Computed values

HfGeF8 (space group C2/c)
functional: r²SCAN+rVV10
highest zone-centre line's slope with pressure: -2.92 cm⁻¹ per GPa
highest zone-centre line's Grüneisen parameter: -0.07
highest Raman-active line's slope with pressure: -2.92 cm⁻¹ per GPa
least Grüneisen parameter of a zone-centre line above 50 cm⁻¹: -1.09
bulk modulus under hydrostatic pressure: 19 GPa
highest vibration at Γ, without the longitudinal shift: 783 cm⁻¹